{"compound": "TaB (tantalum monoboride)", "space_group": "Cmcm, #63", "system": "neutral B-site vacancy (V_B), calculated in a cell of 28 atoms", "method": "GGA-PBEsol", "largest shift of a host atom [Å]": 0.056}
{"compound": "Mn5O8", "space_group": "C2/m, #12", "system": "neutral native Mn interstitial (Mn_i), calculated in a cell of 26 atoms", "method": "GGA-PBE", "largest shift of a host atom [Å]": 0.441}
{"compound": "defect chalcopyrite zinc indium selenide", "system": "neutral O at an interstitial site (O_i), 35-atom supercell at -1% (001) epitaxial strain", "method": "GGA-PBE", "largest shift of a host atom [Å]": 0.512}
{"compound": "B6P (boron subphosphide)", "space_group": "R-3m, #166", "system": "neutral O at an interstitial site (O_i), calculated in a cell of 28 atoms", "method": "GGA-PBE", "largest shift of a host atom [Å]": 0.421}
{"compound": "CSi5", "space_group": "P-6m2, #187", "system": "neutral C-site vacancy (V_C), calculated in a cell of 36 atoms", "method": "r2SCAN meta-GGA", "largest shift of a host atom [Å]": 1.582}
{"compound": "Cd2SSe", "space_group": "P3m1, #156", "system": "neutral native Se interstitial (Se_i), calculated in a cell of 36 atoms", "method": "GGA-PBE", "largest shift of a host atom [Å]": 1.257}
{"compound": "L12 MnZn3", "space_group": "Pm-3m, #221", "system": "neutral H at an interstitial site (H_i), calculated in a cell of 32 atoms", "method": "GGA-PBE", "remark": "not the ground state", "largest shift of a host atom [Å]": 0.120}
{"compound": "Pb2ZrTiO6", "space_group": "Amm2", "system": "neutral Li interstitial, 30-atom cell", "method": "GGA-PBE", "largest shift of a host atom [Å]": 0.311}
{"compound": "cubic perovskite strontium titanate", "system": "neutral native O interstitial (O_i), calculated in a cell of 40 atoms", "method": "GGA-PBE", "largest shift of a host atom [Å]": 0.311}
{"compound": "tetragonal tungsten trioxide", "space_group": "P4/ncc, #130", "system": "neutral O-site vacancy (V_O) (next to 1 W), calculated in a cell of 32 atoms", "method": "r2SCAN meta-GGA", "largest shift of a host atom [Å]": 0.582}
{"compound": "anti-NiAs-type niobium nitride", "system": "neutral native N interstitial (N_i), calculated in a cell of 36 atoms", "method": "r2SCAN meta-GGA", "largest shift of a host atom [Å]": 0.640}
{"compound": "Li3Ag3Cl5Br", "space_group": "P3m1", "system": "neutral Ag interstitial, 36-atom cell", "method": "GGA-PBEsol", "largest shift of a host atom [Å]": 0.660}
{"compound": "SnGe4Si7", "space_group": "P1", "system": "neutral Si interstitial, 24-atom cell", "method": "r2SCAN meta-GGA", "largest shift of a host atom [Å]": 1.610}
{"compound": "SiGe", "space_group": "Pmma, #51", "system": "neutral Cu at an interstitial site (Cu_i), calculated in a cell of 32 atoms", "method": "GGA-PBEsol", "largest shift of a host atom [Å]": 0.077}
{"compound": "galena (lead sulfide)", "system": "neutral native S interstitial (S_i), calculated in a cell of 32 atoms", "method": "GGA-PBEsol", "largest shift of a host atom [Å]": 0.997}
{"compound": "Ir4In5Ga3", "space_group": "P-43m, #215", "system": "neutral H at an interstitial site (H_i), calculated in a cell of 48 atoms", "method": "r2SCAN meta-GGA", "largest shift of a host atom [Å]": 0.147}
{"compound": "LaB4C2", "space_group": "P4/mmm", "system": "neutral B-on-C antisite, 28-atom cell", "method": "DFT-LDA", "largest shift of a host atom [Å]": 0.096}
{"compound": "Na2CdCl4", "space_group": "Pbam, #55", "system": "neutral native Cl interstitial (Cl_i), calculated in a cell of 28 atoms", "method": "GGA-PBEsol", "largest shift of a host atom [Å]": 0.280}
{"compound": "Ge3Si3N8", "space_group": "P-6", "system": "neutral O interstitial, 28-atom cell", "method": "GGA-PBEsol", "largest shift of a host atom [Å]": 0.161}
{"compound": "alpha-B", "space_group": "R-3m", "system": "neutral He interstitial, 48-atom cell", "method": "r2SCAN meta-GGA", "largest shift of a host atom [Å]": 0.049}
{"compound": "HfN (hafnium nitride)", "space_group": "I4/mmm, #139", "system": "neutral O at an interstitial site (O_i), 32-atom supercell at +0.75% (001) epitaxial strain", "method": "GGA-PBE", "largest shift of a host atom [Å]": 0.304}
{"compound": "ZrSn3S3Se5", "space_group": "Pm", "system": "neutral Zr interstitial, 24-atom cell", "method": "PBE+D3(BJ)", "largest shift of a host atom [Å]": 0.381}
{"compound": "Li2Sr2Mg2O5", "space_group": "P-3m1, #164", "system": "neutral native O interstitial (O_i), calculated in a cell of 33 atoms", "method": "GGA-PBE", "largest shift of a host atom [Å]": 0.680}
{"compound": "TaMo3S8", "space_group": "Pmm2, #25", "system": "neutral O at an interstitial site (O_i), calculated in a cell of 24 atoms", "method": "PBE+D3(BJ)", "largest shift of a host atom [Å]": 0.330}
{"compound": "Ge (germanium)", "space_group": "R-3m, #166", "system": "neutral F at an interstitial site (F_i), 32-atom supercell at +2% (111) epitaxial strain", "method": "GGA-PBE", "largest shift of a host atom [Å]": 0.060}
{"compound": "ZrTiInC", "space_group": "P-6m2, #187", "system": "neutral native Ti interstitial (Ti_i), calculated in a cell of 32 atoms", "method": "GGA-PBEsol", "largest shift of a host atom [Å]": 1.917}
{"compound": "Ga8Se7S", "space_group": "P3m1, #156", "system": "neutral native Se interstitial (Se_i), calculated in a cell of 48 atoms", "method": "PBE+D3(BJ)", "largest shift of a host atom [Å]": 1.834}
{"compound": "InScO3", "space_group": "P6_3/mmc, #194", "system": "neutral native Sc interstitial (Sc_i), calculated in a cell of 30 atoms", "method": "GGA-PBE", "largest shift of a host atom [Å]": 0.931}
{"compound": "CoNi3Si8", "space_group": "Pm-3m, #221", "system": "neutral native Co interstitial (Co_i), calculated in a cell of 24 atoms", "method": "GGA-PBEsol", "largest shift of a host atom [Å]": 2.647}
{"compound": "SiSn", "space_group": "P3m1, #156", "system": "neutral native Si interstitial (Si_i), calculated in a cell of 24 atoms", "method": "GGA-PBEsol", "largest shift of a host atom [Å]": 1.490}
{"compound": "YLuSi2O7", "space_group": "C2", "system": "neutral O interstitial, 33-atom cell", "method": "GGA-PBEsol", "largest shift of a host atom [Å]": 0.966}
{"compound": "HfZrTi2Si8", "space_group": "Cm", "system": "neutral Hf interstitial, 24-atom cell", "method": "r2SCAN meta-GGA", "largest shift of a host atom [Å]": 2.217}